First-principles data

rhombohedral graphite (C) (space group R-3m), under -0.75% of biaxial strain in the (0001) plane by PBE => computed gap between the highest occupied and lowest unoccupied levels 0.000 eV
Hg3STe2 (space group P3m1), neutral Hg on the S site (Hg(S)), simulation box of 24 atoms by r²SCAN => computed gap between the highest occupied and lowest unoccupied levels 0.135 eV
eta-Zr4Ru2N, W atom occupying a Zr lattice site (W(Zr)) (6-fold site), site fraction 1/16 by rSCAN => computed gap between the highest occupied and lowest unoccupied levels 0.000 eV
chalcopyrite ZnSnSb2 by PBE+D3(BJ) => computed gap between the highest occupied and lowest unoccupied levels 0.000 eV
rhombohedral GeTe, Sb atom occupying a Te lattice site (Sb(Te)), site fraction 1/16 by PBEsol => computed gap between the highest occupied and lowest unoccupied levels 0.000 eV
Mo2SSe2Te (space group P3m1), vanadium atom occupying a Mo lattice site (next to 3 S and 3 Se), 25% V substitution by r²SCAN (remark: doubtful: the moment doesn't fit the electron count, so bands are partly filled on this k-mesh) => computed gap between the highest occupied and lowest unoccupied levels 0.000 eV
ordered Si0.5Ge0.5 (space group Imm2), As atom occupying a Ge lattice site (As(Ge)) (site 1 of 5), 20% As substitution by PBE => computed gap between the highest occupied and lowest unoccupied levels 0.000 eV
InAlPSb (space group Pmm2), neutral Al-on-In antisite, 32-atom cell by LDA => computed gap between the highest occupied and lowest unoccupied levels 0.171 eV
Co3Zn2O8 (space group P63mc) by WC => computed gap between the highest occupied and lowest unoccupied levels 0.104 eV
GaAl6As5Sb2 (space group Cm), neutral Al vacancy (V(Al)) (site 2 of 6), simulation box of 42 atoms by SCAN (remark: doubtful: the moment doesn't fit the electron count, so bands are partly filled on this k-mesh) => computed gap between the highest occupied and lowest unoccupied levels 0.000 eV
CuAlCr4S8 (space group I-4m2), Co substituting for Cr, 1 in 8 by LDA => computed gap between the highest occupied and lowest unoccupied levels 0.154 eV
Al2InGa3Sb6 (space group P31m), Pb atom occupying a Ga lattice site (Pb(Ga)), site fraction 1/9 by r²SCAN+rVV10 => computed gap between the highest occupied and lowest unoccupied levels 0.000 eV
Mg4SSeTe2 (space group Pm), P substituting for Se, 1 in 4 by PBE0 => computed gap between the highest occupied and lowest unoccupied levels 0.000 eV, maximum spin magnetic moment on a single atom 0.146 μ_B
InAlCTe (space group R3m), neutral native In interstitial (In(i)), simulation box of 28 atoms by LDA => computed gap between the highest occupied and lowest unoccupied levels 0.000 eV
dolomite-type BaB2TiO6, neutral B vacancy (V(B)), simulation box of 30 atoms by HSE06 => computed gap between the highest occupied and lowest unoccupied levels 1.984 eV, net spin magnetization integrated over the cell 3 μ_B, maximum spin magnetic moment on a single atom 0.732 μ_B
NaAuF4 (space group I4/mcm), Sn substituting for Au, 1 in 4 by mBJ => computed gap between the highest occupied and lowest unoccupied levels 1.855 eV